First-principles data

Task: estimate the r2SCAN meta-GGA result for Co3Ge (Fm-3m).
Answer: maximum on-site magnetic moment 1.85 μB, magnetization 1.15 T, abs(P(E_F)) 54 % and lowest energy among non-FM spin configurations, referenced to FM 116 meV per magnetic atom